| formula | space group | system | method | remark | result |
|---|---|---|---|---|---|
| Cs2NaZnF6 | Fm-3m | +0.5% biaxial strain in the (111) plane | DFT-r2SCAN | - | cell volume per atom 17 Å^3/atom |
| Fe5Sn2Si | Cmmm, no. 65 | - | DFT-r2SCAN | not the ground state | electronic DOS in a window of about ±0.4 eV centered on the Fermi energy 0.930 states/eV per atom; spin polarization ratio near the Fermi energy -34.52 %; largest on-site spin moment 2.668 Bohr magnetons |
| GaAl3P2As2 | Amm2, no. 38 | biaxially strained by -2.4% in the (010) plane | DFT-HSE06 | - | calculated direct band gap 1.734 eV; elastic strain energy 13.80 meV per atom; mean in-plane normal stress in the tension-positive convention -4.317 GPa |
| Lu4CGa2 | I4/mmm, no. 139 | - | vdW-DF-cx | - | cell volume per atom 22 Å^3/atom |